Relaxed structures from a DFT study of these cases:
- an O vacancy with added 2 H near the interface of amorphous La2O3 on amorphous HfO2
- an O vacancy near the interface of amorphous La2O3 on amorphous HfO2

They can include metastable forms and reference structures, such as a clean host or a free molecule. Learned potentials proposed many of the starting structures, and made any amorphous part.

A periodic cell (H2Hf40La36O133, charge +4), relaxed in r2SCAN:
211
Lattice="11 0 0 0 11 0 0 0 24.8596" pbc="T T T"
La 1.972 9.181 0.099
O 8.271 2.185 0.345
La 1.218 4.703 0.329
O 4.415 6.191 0.262
Hf 9.68 7.148 0.358
O 0.606 7.346 0.853
La 7.605 10.622 0.946
O 0.709 10.841 0.887
La 4.347 1.981 1.108
La 7.606 4.382 1.384
O 8.901 8.584 1.437
O 0.263 3.057 1.506
O 5.907 8.633 1.562
O 9.473 5.709 1.777
O 2.894 8.547 2.059
O 6.003 0.693 2.324
O 3.616 3.829 2.328
La 3.961 6.069 2.755
O 6.333 5.765 2.942
La 0.705 0.812 2.965
O 3.215 0.861 3.198
La 4.543 9.822 3.207
La 7.696 7.753 3.339
La 0.751 7.965 3.299
O 9.388 0.226 3.398
O 8.072 3.491 3.49
La 10.556 4.301 3.67
O 1.52 5.876 3.772
La 7.522 1.282 4.086
O 0.918 2.611 4.523
La 3.36 2.837 4.508
O 9.703 7.858 4.458
O 6.618 9.471 4.503
O 1.018 10.028 4.46
O 4.215 5.04 4.922
La 6.537 4.632 5.035
O 3.838 8.246 4.96
O 5.736 2.451 5.593
O 7.309 6.68 5.715
La 9.819 10.055 5.656
O 9.924 4.323 5.887
La 2.6 10.436 6.171
O 8.533 0.972 6.289
La 2.613 6.39 6.264
La 5.696 8.259 6.441
O 0.655 7.593 6.492
La 9.557 6.536 6.563
O 2.707 1.845 6.652
La 0.361 2.527 6.86
O 5.057 10.453 7.091
O 0.535 10.771 7.172
La 6.585 1.163 7.45
O 9.04 8.799 7.608
O 1.65 4.458 7.651
O 4.387 5.619 7.849
O 3.081 8.52 7.808
La 3.812 3.365 8.141
La 0.606 8.77 8.491
O 9.57 6.115 8.95
O 5.895 8.028 9.011
O 6.447 3.014 9.109
O 0.42 2.203 9.288
La 4.311 9.842 9.284
O 4.208 1.224 9.483
O 7.295 0.077 9.575
La 8.033 8.722 9.616
La 7.862 4.806 9.793
La 0.576 4.938 9.801
La 3.988 6.58 9.832
O 1.71 7.066 10.024
O 2.05 10.217 9.963
La 9.636 0.871 10.201
O 3.056 4.082 10.344
O 10.185 9.593 10.396
La 2.083 1.34 10.628
O 9.565 3.699 10.65
La 5.968 1.584 10.966
O 3.959 8.582 11.535
O 7.594 6.309 11.641
La 1.34 8.826 11.714
O 8.265 1.584 12.137
O 6.926 3.688 12.133
O 0.04 1.152 12.195
O 3.822 1.643 12.325
H 7.533 2.88 12.26
O 7.736 9.81 12.287
O 1.013 4.703 12.408
O 4.665 5.881 12.354
O 10.795 7.118 12.392
La 3.162 3.964 12.666
La 10.056 3.244 12.855
La 8.742 7.944 13.048
Hf 6.524 5.463 13.073
O 2.056 10.693 13.249
Hf 4.287 7.779 13.291
Hf 8.108 0.217 13.589
O 2.303 7.496 13.562
O 6.089 0.935 13.685
Hf 0.776 6.232 13.837
O 6.305 7.428 13.772
Hf 3.822 0.424 13.97
O 9.889 9.933 14.114
Hf 0.416 0.512 14.162
O 4.446 9.508 14.42
O 9.637 1.56 14.549
O 1.265 2.33 14.504
H 4.706 3.324 14.522
O 5.33 4.158 14.471
O 10.602 4.644 14.693
O 7.834 5.762 14.751
O 2.444 5.028 14.856
O 4.102 2.114 15.035
O 10.3 7.293 15.035
Hf 6.244 2.045 15.431
O 4.489 7.021 15.448
O 7.688 8.991 15.488
O 7.686 0.602 15.662
Hf 6.618 7.223 15.832
Hf 1.119 3.726 15.918
O 2.812 10.925 15.918
O 7.916 3.187 16.038
Hf 9.43 5.548 16.127
Hf 9.729 8.996 16.089
Hf 4.106 4.956 16.188
O 0.008 10.966 16.207
Hf 3.872 9.056 16.374
O 5.363 0.486 16.534
Hf 9.318 1.447 16.767
O 2.839 3.478 16.909
O 0.395 5.677 16.856
O 5.329 3.145 16.994
O 8.607 7.207 17.008
O 10.693 2.93 17.121
O 2.186 8.353 17.096
Hf 6.859 10.28 17.116
O 5.946 5.632 17.213
O 5.698 8.554 17.167
Hf 3.692 1.607 17.27
O 8.832 10.397 17.497
O 3.344 6.067 17.638
Hf 1.45 10.328 17.599
O 10.858 8.908 17.769
Hf 7.088 3.743 17.897
O 8.774 4.895 17.984
O 1.811 1.357 18.058
O 7.806 1.803 18.16
O 3.554 10.287 18.183
Hf 1.39 6.577 18.345
O 10.081 1.06 18.997
O 1.391 4.546 19.004
Hf 4.815 6.255 19.021
O 6.26 10.306 19.023
O 4.551 1.671 19.171
Hf 0.551 2.666 19.175
Hf 8.871 6.481 19.249
O 8.475 8.463 19.242
Hf 9.847 9.991 19.362
O 10.835 6.934 19.648
O 0.924 10.326 19.581
O 6.827 6.486 19.651
O 4.436 4.539 19.827
O 7.029 3.423 19.86
Hf 4.461 10.755 19.966
O 2.725 6.641 20.071
O 4.782 7.963 20.088
Hf 6.692 8.608 20.205
O 9.922 3.291 20.287
Hf 8.416 1.845 20.364
O 1.705 2.62 20.818
Hf 5.239 2.831 20.806
Hf 2.421 4.682 20.846
O 8.501 10.755 20.791
O 3.134 9.631 21.122
O 10.346 9.095 21.248
O 9.049 5.842 21.285
O 5.734 9.953 21.423
O 0.628 5.213 21.501
Hf 1.217 9.935 21.501
O 6.694 1.658 21.623
O 4.113 1.041 21.66
O 7.588 7.93 21.829
Hf 3.616 7.653 21.874
O 3.717 3.495 22.022
Hf 10.817 7.026 21.978
Hf 10.103 4.037 22.279
O 6.113 4.227 22.294
O 9.07 2.196 22.378
O 1.541 8.113 22.448
Hf 7.349 5.932 22.521
O 2.982 5.843 22.573
Hf 8.567 9.576 22.579
O 1.079 0.439 22.694
O 5.383 6.688 22.674
Hf 2.475 2.009 22.824
Hf 5.001 10.726 23.146
O 0.643 3.134 23.348
O 8.389 4.382 23.441
O 9.731 8.123 23.399
Hf 7.245 2.557 23.485
Hf 4.503 4.773 23.616
O 4.116 8.83 23.639
O 10.581 5.751 23.661
O 6.715 9.454 23.835
O 9.064 10.773 23.98
O 3.358 0.585 24.134
O 6.051 0.998 24.223
O 3.065 3.393 24.361
O 7.429 6.634 24.459
La 10.481 1.45 24.576
Hf 5.704 7.772 24.649
O 5.839 3.637 24.759

A periodic cell (H2Hf40La36O133, charge +4), relaxed in r2SCAN:
211
Lattice="11 0 0 0 11 0 0 0 24.8596" pbc="T T T"
La 1.976 9.176 0.101
O 8.273 2.178 0.346
La 1.225 4.693 0.334
O 4.417 6.187 0.261
Hf 9.683 7.143 0.36
O 0.609 7.341 0.853
La 7.609 10.616 0.949
O 0.71 10.834 0.888
La 4.347 1.975 1.107
La 7.607 4.378 1.385
O 8.905 8.577 1.44
O 0.261 3.051 1.504
O 5.909 8.629 1.563
O 9.476 5.704 1.778
O 2.897 8.541 2.062
O 6.005 0.689 2.322
O 3.598 3.831 2.316
La 3.959 6.066 2.753
O 6.332 5.759 2.941
La 0.701 0.808 2.965
O 3.215 0.858 3.187
La 4.544 9.82 3.209
La 7.695 7.749 3.342
La 0.744 7.966 3.296
O 9.387 0.216 3.394
O 8.074 3.489 3.49
La 10.555 4.304 3.67
O 1.52 5.88 3.773
La 7.524 1.279 4.084
O 0.915 2.61 4.517
La 3.358 2.833 4.499
O 9.702 7.851 4.461
O 6.622 9.473 4.504
O 1.017 10.025 4.462
O 4.212 5.031 4.917
La 6.536 4.628 5.035
O 3.841 8.248 4.965
O 5.737 2.442 5.577
O 7.304 6.679 5.712
La 9.817 10.048 5.66
O 9.922 4.322 5.883
La 2.6 10.437 6.174
O 8.545 0.977 6.29
La 2.61 6.394 6.255
La 5.7 8.262 6.446
O 0.647 7.587 6.499
O 2.704 1.845 6.64
La 9.549 6.53 6.574
La 0.358 2.526 6.85
O 5.06 10.459 7.096
O 0.53 10.765 7.177
La 6.591 1.166 7.444
O 1.643 4.457 7.645
O 9.018 8.796 7.608
O 4.373 5.639 7.835
O 3.074 8.54 7.81
La 3.81 3.372 8.125
La 0.613 8.764 8.493
O 9.578 6.103 8.959
O 5.893 8.042 9.009
O 6.409 3.043 9.061
O 0.427 2.185 9.275
La 4.311 9.856 9.289
O 4.186 1.241 9.479
O 7.311 0.115 9.582
La 8.03 8.727 9.623
La 7.867 4.782 9.826
La 0.583 4.941 9.79
La 4.002 6.582 9.83
O 1.721 7.064 10.025
O 2.053 10.224 9.973
La 9.658 0.858 10.165
O 3.06 4.074 10.339
O 10.192 9.594 10.375
La 2.081 1.344 10.641
O 9.591 3.668 10.655
La 5.932 1.664 10.947
O 3.97 8.579 11.532
O 7.612 6.329 11.629
La 1.359 8.819 11.716
O 8.242 1.616 12.148
O 6.907 3.691 12.072
O 0.002 1.133 12.197
H 7.74 2.525 12.232
O 3.828 1.647 12.331
O 4.677 5.874 12.345
O 7.785 9.835 12.286
O 1.024 4.709 12.41
O 10.807 7.123 12.4
La 3.181 3.979 12.659
La 10.095 3.262 12.859
Hf 6.55 5.395 13.033
La 8.741 7.927 13.048
O 2.051 10.708 13.244
Hf 4.315 7.763 13.284
Hf 8.111 0.19 13.643
O 2.321 7.492 13.561
O 6.108 0.926 13.697
Hf 0.791 6.239 13.845
O 6.318 7.42 13.762
Hf 3.824 0.416 13.971
O 9.889 9.927 14.137
Hf 0.408 0.51 14.166
O 4.449 9.503 14.414
O 9.616 1.551 14.536
O 1.24 2.335 14.499
H 4.706 3.316 14.523
O 5.332 4.147 14.478
O 10.612 4.65 14.696
O 7.848 5.747 14.737
O 2.45 5.024 14.858
O 4.102 2.103 15.04
O 10.309 7.291 15.039
Hf 6.244 2.046 15.437
O 4.49 7.015 15.441
O 7.685 9.001 15.466
O 7.686 0.597 15.685
Hf 6.619 7.215 15.806
Hf 1.121 3.728 15.925
O 2.811 10.917 15.914
O 7.917 3.178 16.049
Hf 9.43 5.553 16.121
Hf 9.726 8.986 16.096
Hf 4.111 4.951 16.187
O 0.007 10.974 16.215
Hf 3.871 9.044 16.366
O 5.365 0.48 16.538
Hf 9.319 1.442 16.786
O 2.843 3.472 16.908
O 0.4 5.672 16.858
O 5.331 3.139 17.002
O 8.601 7.214 16.993
O 10.696 2.926 17.123
O 2.185 8.346 17.092
Hf 6.854 10.268 17.121
O 5.949 5.627 17.207
O 5.699 8.543 17.155
Hf 3.696 1.601 17.271
O 8.828 10.385 17.505
O 3.347 6.064 17.636
Hf 1.453 10.324 17.599
O 10.861 8.905 17.771
Hf 7.09 3.745 17.901
O 8.776 4.899 17.98
O 1.815 1.351 18.061
O 7.811 1.804 18.175
O 3.556 10.278 18.181
Hf 1.394 6.573 18.346
O 10.084 1.054 18.991
O 1.396 4.54 19.003
Hf 4.819 6.25 19.017
O 6.261 10.294 19.025
O 4.554 1.663 19.173
Hf 0.556 2.66 19.176
O 8.48 8.453 19.247
Hf 8.876 6.473 19.257
Hf 9.85 9.984 19.364
O 10.84 6.928 19.648
O 0.927 10.322 19.583
O 6.83 6.478 19.651
O 4.44 4.534 19.825
O 7.032 3.424 19.864
Hf 4.461 10.746 19.966
O 2.728 6.635 20.07
O 4.785 7.957 20.086
Hf 6.695 8.598 20.208
O 9.926 3.284 20.288
Hf 8.418 1.841 20.366
O 1.708 2.614 20.819
Hf 5.243 2.826 20.805
Hf 2.425 4.676 20.845
O 8.505 10.751 20.792
O 3.136 9.623 21.121
O 10.349 9.088 21.25
O 9.053 5.835 21.287
O 5.736 9.945 21.424
O 0.631 5.206 21.501
Hf 1.22 9.929 21.502
O 6.697 1.653 21.623
O 4.116 1.034 21.661
O 7.592 7.923 21.832
Hf 3.62 7.646 21.874
O 3.721 3.49 22.02
Hf 10.823 7.02 21.981
Hf 10.108 4.031 22.282
O 6.115 4.221 22.297
O 9.073 2.191 22.382
O 1.545 8.107 22.45
Hf 7.352 5.925 22.524
O 2.986 5.837 22.572
Hf 8.57 9.57 22.58
O 1.082 0.433 22.694
O 5.387 6.683 22.673
Hf 2.478 2.002 22.823
Hf 5.004 10.72 23.146
O 0.647 3.127 23.349
O 8.393 4.378 23.443
O 9.733 8.115 23.4
Hf 7.248 2.551 23.488
Hf 4.506 4.767 23.616
O 4.119 8.825 23.639
O 10.586 5.745 23.662
O 6.718 9.448 23.836
O 9.068 10.766 23.982
O 3.361 0.578 24.134
O 6.053 0.992 24.223
O 3.069 3.385 24.357
O 7.431 6.628 24.461
La 10.484 1.444 24.576
Hf 5.707 7.767 24.65
O 5.841 3.631 24.76

A periodic cell (H2Hf40La36O133, charge +4), relaxed in r2SCAN:
211
Lattice="11 0 0 0 11 0 0 0 24.8596" pbc="T T T"
La 1.986 9.172 0.087
O 8.277 2.182 0.336
O 4.417 6.194 0.251
Hf 9.683 7.133 0.339
La 1.212 4.687 0.357
O 0.607 7.348 0.827
La 7.612 10.6 0.935
O 0.728 10.832 0.879
La 4.355 1.973 1.104
La 7.607 4.378 1.379
O 8.906 8.558 1.433
O 0.272 3.025 1.514
O 5.918 8.635 1.54
O 9.503 5.675 1.74
O 2.903 8.525 2.045
O 6 0.67 2.303
O 3.632 3.81 2.331
La 3.958 6.06 2.766
O 6.334 5.753 2.939
La 0.705 0.79 2.963
O 3.215 0.832 3.224
La 4.547 9.801 3.196
La 7.696 7.737 3.338
La 0.736 7.934 3.27
O 9.383 0.194 3.364
O 8.076 3.483 3.478
La 10.553 4.272 3.679
O 1.518 5.841 3.717
La 7.522 1.267 4.061
O 1.008 9.983 4.436
O 0.907 2.579 4.536
La 3.353 2.826 4.513
O 9.703 7.812 4.452
O 6.629 9.461 4.494
O 4.209 5.019 4.935
O 3.865 8.191 4.929
La 6.536 4.612 5.03
O 5.748 2.42 5.556
La 9.809 10.024 5.629
O 7.299 6.663 5.712
O 9.913 4.291 5.892
La 2.602 10.454 6.134
O 8.532 0.943 6.249
La 2.618 6.391 6.286
La 5.701 8.253 6.432
O 0.633 7.527 6.508
La 9.543 6.495 6.586
O 2.7 1.846 6.663
La 0.349 2.503 6.886
O 5.068 10.449 7.083
O 0.531 10.753 7.127
La 6.599 1.147 7.425
O 9.015 8.778 7.596
O 1.62 4.425 7.709
O 3.028 8.588 7.738
O 4.341 5.638 7.868
La 3.798 3.361 8.165
La 0.607 8.774 8.465
O 9.568 6.084 8.977
O 5.873 8.031 9.004
O 6.408 3.019 9.051
O 0.37 2.107 9.319
La 4.269 9.828 9.263
O 4.173 1.21 9.484
O 7.332 0.106 9.593
La 8.023 8.688 9.599
La 7.871 4.763 9.852
La 0.602 4.949 9.851
La 4.022 6.527 9.899
O 1.748 7.057 10.006
O 2.026 10.224 9.972
La 9.628 0.805 10.272
O 3.098 4.025 10.391
O 10.187 9.531 10.385
La 2.073 1.344 10.667
O 9.582 3.663 10.719
La 5.934 1.636 10.907
O 3.954 8.563 11.52
O 7.599 6.331 11.611
La 1.334 8.806 11.699
O 6.791 3.679 12.091
O 10.947 1.088 12.277
O 3.851 1.615 12.331
O 8.172 1.663 12.331
H 7.654 2.571 12.345
O 7.899 9.878 12.312
O 4.649 5.888 12.385
O 10.824 7.052 12.367
O 1.097 4.665 12.452
La 3.294 3.895 12.81
La 10.142 3.247 12.894
La 8.769 7.896 13.002
Hf 6.527 5.405 13.072
O 2.016 10.716 13.178
Hf 4.288 7.767 13.279
O 2.297 7.541 13.592
Hf 8.29 0.156 13.74
O 5.984 0.585 13.669
O 6.302 7.47 13.745
Hf 0.819 6.215 13.841
Hf 3.714 0.434 13.995
H 5.921 10.649 13.961
O 9.966 9.925 14.167
Hf 0.481 0.509 14.265
O 4.441 9.537 14.396
O 1.291 2.348 14.534
O 5.47 4.268 14.544
O 9.695 1.551 14.618
O 10.63 4.645 14.716
O 7.907 5.853 14.666
O 2.465 5.047 14.872
O 4.053 2.13 15.005
O 10.33 7.295 15.023
Hf 6.112 2.304 15.324
O 4.478 7.078 15.448
O 7.679 9.146 15.378
O 7.603 0.801 15.622
Hf 6.63 7.287 15.775
O 2.687 10.881 15.853
O 7.925 3.345 16.026
Hf 1.142 3.759 15.978
Hf 4.169 4.942 16.115
Hf 9.406 5.553 16.09
Hf 9.703 8.961 16.104
O 10.994 0.01 16.27
Hf 3.853 9.036 16.346
O 5.298 0.535 16.438
Hf 9.312 1.482 16.778
O 2.889 3.491 16.905
O 0.395 5.683 16.857
O 8.553 7.264 16.905
O 5.364 3.14 16.997
O 10.695 2.946 17.142
O 2.181 8.348 17.144
O 5.72 8.639 17.087
Hf 6.814 10.402 17.068
O 5.969 5.664 17.186
Hf 3.69 1.61 17.263
O 8.796 10.439 17.456
O 3.366 6.058 17.606
Hf 1.436 10.328 17.606
O 10.829 8.922 17.771
Hf 7.122 3.796 17.898
O 1.807 1.369 18.046
O 8.802 4.959 17.992
O 7.803 1.851 18.149
O 3.555 10.327 18.128
Hf 1.423 6.566 18.331
O 10.054 1.078 19.006
O 1.409 4.524 18.99
Hf 4.82 6.243 18.99
O 6.252 10.334 18.987
O 4.552 1.682 19.155
Hf 0.55 2.659 19.187
O 8.486 8.462 19.21
Hf 8.896 6.489 19.295
Hf 9.826 10.01 19.348
O 6.836 6.485 19.633
O 10.868 6.937 19.65
O 0.9 10.364 19.578
O 4.445 4.53 19.813
O 7.043 3.442 19.868
Hf 4.451 10.759 19.943
O 4.785 7.973 20.027
O 2.744 6.627 20.058
Hf 6.694 8.62 20.16
O 9.922 3.304 20.29
Hf 8.414 1.86 20.363
O 1.704 2.612 20.827
Hf 5.247 2.836 20.795
Hf 2.434 4.673 20.837
O 8.477 10.75 20.777
O 3.117 9.618 21.064
O 10.343 9.099 21.232
O 9.064 5.848 21.287
O 5.718 9.944 21.391
O 0.638 5.199 21.491
Hf 1.211 9.938 21.488
O 4.109 1.032 21.64
O 6.69 1.658 21.62
Hf 3.628 7.656 21.84
O 7.584 7.932 21.786
O 3.724 3.487 22.016
Hf 10.844 7.019 21.973
Hf 10.116 4.031 22.286
O 6.111 4.234 22.291
O 9.073 2.191 22.374
O 1.552 8.117 22.435
O 2.997 5.847 22.55
Hf 7.346 5.937 22.507
Hf 8.565 9.565 22.561
O 1.088 0.431 22.695
O 5.386 6.699 22.652
Hf 2.477 2.007 22.823
Hf 5.013 10.732 23.125
O 0.645 3.121 23.357
O 8.392 4.387 23.427
O 9.718 8.094 23.371
Hf 7.248 2.558 23.482
Hf 4.5 4.772 23.612
O 4.119 8.839 23.61
O 10.604 5.739 23.652
O 6.72 9.449 23.807
O 9.079 10.747 23.972
O 3.374 0.589 24.122
O 6.063 0.992 24.213
O 3.066 3.398 24.358
O 7.422 6.633 24.442
La 10.484 1.432 24.576
Hf 5.698 7.772 24.63
O 5.84 3.631 24.752

A periodic cell (H2Hf40La36O133, charge +4), relaxed in r2SCAN:
211
Lattice="11 0 0 0 11 0 0 0 24.8596" pbc="T T T"
La 2.005 9.164 0.112
O 8.29 2.168 0.327
La 1.228 4.678 0.347
O 4.427 6.178 0.261
Hf 9.696 7.133 0.36
O 0.616 7.354 0.849
La 7.621 10.604 0.939
O 0.734 10.823 0.889
La 4.357 1.965 1.109
La 7.615 4.373 1.391
O 8.903 8.556 1.44
O 0.284 3.022 1.5
O 5.917 8.635 1.558
O 9.516 5.662 1.74
O 2.916 8.524 2.071
O 6.021 0.68 2.303
O 3.627 3.82 2.322
La 3.965 6.055 2.765
O 6.349 5.766 2.949
La 0.718 0.811 2.969
O 3.236 0.858 3.178
La 4.553 9.818 3.221
La 0.758 7.973 3.311
O 9.399 0.212 3.384
La 7.695 7.763 3.365
O 8.088 3.493 3.489
La 10.572 4.3 3.676
O 1.531 5.881 3.769
La 7.532 1.277 4.081
O 0.94 2.612 4.522
La 3.388 2.823 4.519
O 9.709 7.855 4.462
O 6.615 9.475 4.513
O 1.032 10.032 4.468
O 4.224 5.034 4.924
La 6.552 4.635 5.044
O 3.836 8.269 4.993
O 5.76 2.439 5.553
O 7.31 6.687 5.742
La 9.828 10.062 5.668
O 9.942 4.341 5.877
La 2.611 10.429 6.196
O 8.526 0.965 6.274
La 2.609 6.391 6.281
O 0.66 7.62 6.5
La 5.687 8.263 6.486
La 9.566 6.543 6.586
O 2.734 1.859 6.665
La 0.393 2.548 6.864
O 5.064 10.464 7.127
O 0.535 10.788 7.181
La 6.586 1.177 7.455
O 9.059 8.821 7.64
O 1.653 4.489 7.657
O 4.399 5.66 7.848
O 3.062 8.563 7.842
La 3.833 3.385 8.179
La 0.597 8.789 8.502
O 6.398 3.071 9.033
O 9.565 6.105 8.955
O 5.89 8.075 9.031
O 0.456 2.248 9.274
La 4.295 9.896 9.339
O 4.231 1.261 9.547
O 7.377 0.176 9.597
La 8.018 8.779 9.645
La 0.561 4.916 9.826
La 7.772 4.87 9.764
La 3.96 6.597 9.844
O 1.683 7.06 10.006
O 2.014 10.262 9.994
La 9.654 0.927 10.199
O 3.074 4.081 10.36
O 9.47 3.624 10.544
O 10.159 9.622 10.476
La 2.087 1.399 10.647
La 6.063 1.742 11.009
O 3.907 8.592 11.517
O 7.594 6.361 11.606
La 1.296 8.796 11.7
O 6.859 3.775 12.028
O 8.251 1.421 12.242
O 10.972 1.415 12.232
O 4.622 5.915 12.335
O 10.77 7.031 12.339
O 3.781 1.647 12.387
O 0.998 4.621 12.402
O 7.585 9.717 12.355
La 3.23 3.938 12.736
La 9.645 3.38 12.761
Hf 6.476 5.413 13.046
La 8.721 7.864 13.007
O 1.857 10.683 13.215
Hf 4.26 7.78 13.263
O 2.278 7.46 13.526
Hf 8.098 0.074 13.633
O 5.902 0.601 13.708
Hf 0.786 6.147 13.763
O 6.255 7.46 13.76
H 5.719 10.656 13.941
Hf 3.518 0.463 14.027
Hf 0.292 0.653 14.083
O 9.844 10.017 14.07
O 4.356 9.579 14.367
O 5.412 4.242 14.497
O 1.476 2.183 14.62
O 7.934 5.893 14.625
O 9.663 1.792 14.708
O 10.597 4.596 14.684
O 2.437 4.998 14.842
O 10.358 7.333 15.004
O 4.033 2.094 15.087
Hf 6.031 2.224 15.295
H 8.578 2.953 15.342
O 4.442 7.086 15.441
O 7.66 9.124 15.395
O 7.634 0.817 15.64
O 7.857 3.463 15.788
Hf 6.613 7.259 15.772
Hf 1.13 3.679 15.904
O 2.745 10.855 15.956
Hf 4.144 4.912 16.091
Hf 9.472 5.652 16.06
Hf 9.709 8.995 16.061
O 10.984 10.944 16.186
Hf 3.858 9.023 16.354
O 5.316 0.518 16.491
Hf 9.437 1.326 16.832
O 0.409 5.665 16.841
O 2.862 3.477 16.911
O 8.572 7.296 16.907
O 5.401 3.13 16.986
Hf 6.825 10.364 17.043
O 5.966 5.647 17.148
O 2.19 8.326 17.15
O 5.717 8.608 17.097
O 10.728 2.888 17.152
Hf 3.676 1.586 17.277
O 8.797 10.393 17.489
O 3.372 6.034 17.597
Hf 1.445 10.295 17.596
O 10.827 8.918 17.737
Hf 7.134 3.795 17.916
O 8.804 4.945 17.913
O 1.81 1.325 18.075
O 7.926 1.938 18.091
O 3.562 10.273 18.19
Hf 1.437 6.541 18.321
O 10.114 1.012 19.003
O 1.419 4.522 19.001
Hf 4.821 6.236 18.978
O 6.288 10.318 18.98
O 4.572 1.67 19.159
Hf 0.579 2.657 19.18
O 8.519 8.42 19.243
Hf 8.912 6.452 19.278
Hf 9.868 9.943 19.376
O 6.847 6.465 19.581
O 10.873 6.93 19.631
O 0.943 10.266 19.584
O 7.04 3.451 19.839
O 4.455 4.523 19.807
Hf 4.485 10.749 19.948
O 2.759 6.62 20.056
O 4.806 7.949 20.053
Hf 6.71 8.599 20.152
O 9.937 3.282 20.27
Hf 8.442 1.835 20.365
O 1.728 2.608 20.826
Hf 5.25 2.83 20.796
Hf 2.446 4.672 20.843
O 8.509 10.739 20.775
O 3.169 9.626 21.133
O 9.069 5.828 21.276
O 10.362 9.084 21.263
O 5.769 9.942 21.395
O 0.644 5.196 21.485
Hf 1.246 9.918 21.506
O 4.142 1.036 21.647
O 6.724 1.667 21.588
O 7.581 7.906 21.786
Hf 3.649 7.637 21.858
O 3.74 3.487 22.018
Hf 10.847 7.012 21.983
Hf 10.133 4.021 22.28
O 6.133 4.221 22.288
O 9.092 2.178 22.355
O 1.565 8.097 22.446
Hf 7.366 5.926 22.526
O 3.003 5.833 22.561
Hf 8.557 9.55 22.568
O 1.099 0.431 22.685
O 5.4 6.673 22.67
Hf 2.497 1.997 22.821
Hf 5.015 10.703 23.125
O 0.659 3.115 23.35
O 8.417 4.369 23.427
O 9.698 8.067 23.377
Hf 7.263 2.546 23.479
Hf 4.52 4.761 23.616
O 4.137 8.812 23.63
O 10.618 5.733 23.654
O 6.731 9.428 23.82
O 9.088 10.738 23.966
O 3.381 0.568 24.12
O 6.074 0.978 24.188
O 3.081 3.381 24.354
O 7.431 6.609 24.463
La 10.502 1.419 24.572
O 5.859 3.619 24.749
Hf 5.713 7.757 24.656
